Sc3Ni2Zn in P4/mmm (-2.4% biaxial strain in the (100) plane) was studied in GGA-PBEsol, where its D(E) averaged from about 0.2 eV below to about 0.2 eV above EF equals 0.636 states/eV per atom, its E(ε) − E(0) equals 8.930 meV per atom and its mean in-plane normal stress in the tension-positive convention equals -3.428 GPa.